Computed values

compound  symmetry  functional  result
cubic ordered Sr0.75Ca0.25Au  Im-3m  r2SCAN meta-GGA  Re(ε) at 633 nm -4.6; imaginary permittivity ε″ at 633 nm 4.6
ScHfNi2  Fm-3m  r2SCAN meta-GGA  calculated energy band gap 0.00 eV
tetragonal ZrHf2GeO8  I-42m  r2SCAN meta-GGA  calculated E_g^dir (with SOC) 4.88 eV
orthorhombic Al5CuPdSr  Imm2  r2SCAN meta-GGA  elastic stiffness C11 155 GPa; elastic stiffness C12 56.7 GPa; elastic stiffness C13 34.3 GPa; elastic stiffness C22 166 GPa; elastic stiffness C23 49.8 GPa; elastic stiffness C33 153 GPa
Ti3Pt4As4  I-42m  r2SCAN meta-GGA  elastic stiffness C11 178 GPa; elastic stiffness C12 125 GPa; elastic stiffness C13 121 GPa; elastic stiffness C33 176 GPa; elastic stiffness C44 58.0 GPa; elastic stiffness C66 66.2 GPa
SrNi2P2  I4/mmm  r2SCAN meta-GGA  shear elastic modulus 43.2 GPa; elastic modulus 110 GPa; Poisson ratio (ν) 0.27; density 5.28 g/cc; inverse volume compressibility 78.0 GPa; A^U 1.0
tetragonal Mg3B7O13S  I-4c2  r2SCAN meta-GGA  ⟨V_Bader⟩(Mg) 5.3 Å³; ⟨V_Bader⟩(B) 1.2 Å³; ⟨V_Bader⟩(O) 12.4 Å³; ⟨V_Bader⟩(S) 33.4 Å³
monoclinic Ca6N3Se  P2_1/m  r2SCAN meta-GGA  ⟨V_Bader⟩(Ca) 14.7 Å³; ⟨V_Bader⟩(N) 22.5 Å³; ⟨V_Bader⟩(Se) 39.0 Å³